| Compound | Space group | Theory | Energy of mixing from CoNi2Cu and IrNi2Cu in the P4/mmm structure [meV/atom] | Poisson's ratio (Hill average) | Longitudinal speed of sound in a polycrystal [km/s] | Transverse speed of sound in a polycrystal [km/s] | Elastic Debye temperature [K] |
|---|---|---|---|---|---|---|---|
| CoIrNi₄Cu₂ | I4/mmm | DFT-PBEsol | -2.065 | 0.299 | 5.618 | 3.009 | 448.2 |